DFT results

According to PBE+D3, a neutral Sb-on-Te antisite (site 4 of 6) in a sheet of BiSb3Te6 (20-atom cell, from the pure elements) (remark: doubtful: it includes the strain energy of another functional's geometry) has a defect formation enthalpy ΔH_f of 1.01 eV.